Simulation summary

Compound	Space group	Case	Method	Remark	Result
Zn3Ga4Ge3N10	P21	Mg on Ga's site	the study of a defect (r2SCAN, against HSE06's band edges, with one trapped carrier's self-interaction removed)	-	defect formation energy at mid-gap under the most favorable growth conditions 1.14 eV
YSnSb4Te4	R-3m	-	r2SCAN	-	ΔEf -0.48 eV/atom
tetragonal NiPt6Al	P4/mmm, no. 123	(112) slab	r2SCAN	on (112), O next to Al, H to Pt	r2SCAN activation energy for dissociation of adsorbed H2O 0.40 eV; ETS for H2O dissociation in r2SCAN -0.29 eV
rhombohedral CsPb2BiSe2S2	R-3m, no. 166	-	r2SCAN+rVV10	-	atomic volume 30.1 Å3/atom